{"formula": "O-deficient site (V_O) with added F close to the a-Al2O3/a-InGaZnO4 interface", "case": "d_int = 0.2 Å (in a-InGaZnO4, from interface #1)", "xc": "r2SCAN", "remark": "one site in one model; a lower structure may be missing; not checked against measurements", "binding energy (positive if bound) relative to interstitial F 6.3 Å into the amorphous InGaZnO4 (Fermi level at the VBM of amorphous InGaZnO4) [eV]": 1.65}